Computed values

strained cells' levels (r2SCAN, without spin-orbit coupling) run on InAl2Sb3 [Cc, monoclinic] finished: CBM deformation potential E_def = 4.7 eV
r2SCAN run on La2Ag2NiO4 [P4/mmm, tetragonal] finished: net spin moment = 0.00 Bohr magnetons per atom
r2SCAN+rVV10 run on Zn4TeS3 [I-42m, tetragonal] finished: shear modulus = 32 GPa, Young's modulus E = 84 GPa
r2SCAN+rVV10 run on Y3Se4 [Cmmm] finished: degree of current spin polarization (negative when minority-spin dominated) = 0.00 %, r.m.s. velocity on the Fermi surface = 7.54 10⁵ m/s, minimum plasma frequency over all directions = 3.16 eV, resistivity scaling figure of merit ρ_0 × λ = 28.4 10⁻¹⁶ Ω m², (ρλ)_min (best transport axis) = 25.6 10⁻¹⁶ Ω m², resistivity–mean free path product along the least favorable axis = 34.3 10⁻¹⁶ Ω m²